Computed values

With r2SCAN+rVV10, we obtain for a surface Ru atom (bonded to H and 12 Ru; 2.1 Å below the adsorbate-free surface's top heavy atom; one of 3 alike) beside intact adsorbed SiH3(NMe2) on Ru(0001) fully covered with fcc-site H (coverage 0.99 per nm²) a Ru–H bond length of 2.00 angstrom, a smallest bonded Ru–Ru distance of 2.62 angstrom and a longest Ru–Ru bond length of 2.83 angstrom.